DFT results

gallium nitride, uniaxially strained by -1% along [0001] by r²SCAN -> energy relative to the unstrained structure 1.275 meV/atom, longitudinal stress in uniaxial tension (+) or compression (−) -3.334 GPa
ordered Mo0.5W0.5S2 (space group P-6m2), biaxial ε∥ = +1%, (0001) plane by PET-OMat-S+D3(BJ) (machine-learned potential) -> energy relative to the unstrained structure 2.777 meV/atom, mean in-plane stress σ∥ (positive = tensile) 2.550 GPa
HfNF (space group F-43m), [111] axis strained by -3.6%, remaining dimensions unchanged by GGA-PBE -> energy relative to the unstrained structure 13.05 meV/atom, longitudinal stress in uniaxial tension (+) or compression (−) -10.66 GPa
ScTeCl, atomically thin sheet, in-plane εxx = εyy = +2% by PET-MAD-S 1.6 (machine-learned potential) -> energy relative to the unstrained structure 5.494 meV/atom, average in-plane stress (tensile positive) 0.941 N/m
In3GaAl2N6 (space group P3m1), +1.5% biaxial strain in the (10-10) plane, other dimensions held by GGA-PBEsol -> energy relative to the unstrained structure 6.521 meV/atom, mean in-plane stress σ∥ (positive = tensile) 5.364 GPa
ordered BaZr0.5Ti0.5O3 (space group Amm2), biaxial ε∥ = +1%, (100) plane by rigid-ion Morse (force field) (remark: doubtful) -> energy relative to the unstrained structure 2.762 meV/atom, mean in-plane stress σ∥ (positive = tensile) 3.125 GPa
alpha-quartz silica (space group P3221), biaxial ε∥ = +1%, (0001) plane by GGA-PBE -> energy relative to the unstrained structure 0.345 meV/atom, mean in-plane stress σ∥ (positive = tensile) 0.802 GPa
zinc-blende GaSb (space group F-43m), -3% biaxial strain in the (111) plane by CHGNet 0.3.0+D3(BJ) (machine-learned potential) -> energy relative to the unstrained structure 2.791 meV/atom, mean in-plane stress σ∥ (positive = tensile) -0.644 GPa